Computed values

* third transition state for cleavage of the Ge–Si bond in the SiGe cluster model Ge(SiH₃)₂(OH)-SiH₃ by NH₂O⁻ in aqueous solution, 3 further explicit waters, etchant at 1 mol/L, associative path; at this point: H transfer: ωB97M-V/SMD//B3LYP-D4 intrinsic atomic orbital (IAO) charge on the Ge center 0.81 e, leaving-silicon IAO charge -0.01 e
* the intermediate in the aqueous oxidation of the Ge-Ge bond of Ge(OH)3-GeH3 (a cluster model of germanium) by H2O2 with HF, 3 further explicit waters, etchant at 1 mol/L, its parts already together, multistep oxidation; at this point: with the bond broken and nothing in its place: ωB97M-V/SMD//B3LYP-D4 intrinsic atomic orbital (IAO) charge on the Ge center 0.89 e, leaving-germanium IAO charge 0.83 e
* intermediate in the aqueous cleavage of the Ge-Ge bond of GeH2(GeH3)-GeH3 (a cluster model of germanium) by water, 2 further explicit waters, in pure water, direct path with no adduct; at this point: with the bond broken and a new group on the center: ωB97M-V/SMD//B3LYP-D4 intrinsic atomic orbital (IAO) charge on the Ge center 0.69 e, leaving-germanium IAO charge -0.37 e, bond order (Wiberg) of the new Ge–O linkage 0.67
* the second intermediate in the aqueous oxidation of the Ge-Si bond of GeH(OH)2-SiH3 (a cluster model of SiGe) by H2O2 with F⁻, 3 further explicit waters, etchant at 1 mol/L, its parts already together, multistep oxidation; at this point: with the bond broken and nothing in its place: ωB97M-V/SMD//B3LYP-D4 intrinsic atomic orbital (IAO) charge on the Ge center 0.46 e, leaving-silicon IAO charge 1.07 e
* intermediate in the aqueous cleavage of the Ge-Ge bond of GeH(GeH3)2-GeH3 (a cluster model of germanium) by water (helped by NH3), 3 further explicit waters, etchant at 1 mol/L, direct path with no adduct; at this point: with the bond broken and a new group on the center: ωB97M-V/SMD//B3LYP-D4 intrinsic atomic orbital (IAO) charge on the Ge center 0.55 e, leaving-germanium IAO charge -0.39 e, bond order (Wiberg) of the new Ge–O linkage 0.70
* the second intermediate in the aqueous cleavage of the Ge-Ge bond of GeH(OH)2-GeH3 (a cluster model of germanium) by NH2O⁻, 3 further explicit waters, etchant at 1 mol/L, associative path; at this point: with the bond broken and a new group on the center: ωB97M-V/SMD//B3LYP-D4 intrinsic atomic orbital (IAO) charge on the Ge center 1.48 e, leaving-germanium IAO charge -0.39 e